Calculated properties

* F in place of O at the 180° domain wall on (21-30) in wurtzite ZnO, an IDB* with a kink every 2½ cells, whose step moves those kinks, charge +1, one defect per 89 Å² of wall: PBEsol on r²SCAN+rVV10 geometries (remark: not checked against measurements) barrier for the same area of wall without the defect 0.482 eV
* vacancy of O at the head-to-tail 90° domain wall on (011) in polar orthorhombic (Pca21) HfO2, a twin that exchanges b and c, by the operation (a,c,b), charge 0, defect at (0.25, 0.75, 0.25) of the non-polar parent's cell, O site 3-fold in one domain and 4-fold in the other, one defect per 74 Å² of wall, wall moving with oxygen staying in its cation tetrahedron: HSE06 on r²SCAN+rVV10 geometries (remark: not checked against measurements) barrier for the same area of wall without the defect 0.060 eV